* Na2Ba2UO2S4 in P-1, triclinic: PET-OMat corrected by r2SCAN, by classical dynamics (remark: an upper limit) log10 of the Na tracer diffusion coefficient (or its upper bound) at 600 K with 2% Na vacancies, from MD with a DFT-corrected potential -7.04 cm²/s, log₁₀ of the 600 K Na ionic conductivity σ (Na vacancy fraction 2%, may be an upper limit) -2.68 log₁₀ of S/cm
* Na3TbCl6 in P-3c1, trigonal, element: Na, temperature: 600, vacancies: 2: PET-OMat corrected by r2SCAN+rVV10, by classical dynamics log10 of the Na tracer diffusion coefficient (or its upper bound) at 600 K with 2% Na vacancies, from MD with a DFT-corrected potential -5.73 cm²/s, log₁₀ of the 600 K Na ionic conductivity σ (Na vacancy fraction 2%, may be an upper limit) -0.71 log₁₀ of S/cm, Ea for Na diffusion (2% Na-site vacancies, DFT-corrected MLIP-MD) 0.41 eV
* Na2BaMg(PO4)2 in P-3, trigonal: PET-MAD corrected by r2SCAN, by classical dynamics (remark: an upper limit) log10 of the Na tracer diffusion coefficient (or its upper bound) at 600 K with 2% Na vacancies, from MD with a DFT-corrected potential -7.79 cm²/s, log₁₀ of the 600 K Na ionic conductivity σ (Na vacancy fraction 2%, may be an upper limit) -3.25 log₁₀ of S/cm
* Na3MoO4Br in P4/nmm, tetragonal, element: Na, temperature: 600, vacancies: 2: PET-MAD corrected by r2SCAN+U, by classical dynamics log10 of the Na tracer diffusion coefficient (or its upper bound) at 600 K with 2% Na vacancies, from MD with a DFT-corrected potential -6.34 cm²/s, log₁₀ of the 600 K Na ionic conductivity σ (Na vacancy fraction 2%, may be an upper limit) -1.34 log₁₀ of S/cm
* Na4Mg3Sb2O10 in P1, triclinic, element: Na, temperature: 600, vacancies: 2: PET-MAD corrected by r2SCAN, by classical dynamics log10 of the Na tracer diffusion coefficient (or its upper bound) at 600 K with 2% Na vacancies, from MD with a DFT-corrected potential -7.13 cm²/s, log₁₀ of the 600 K Na ionic conductivity σ (Na vacancy fraction 2%, may be an upper limit) -1.91 log₁₀ of S/cm, Ea for Na diffusion (2% Na-site vacancies, DFT-corrected MLIP-MD) 0.39 eV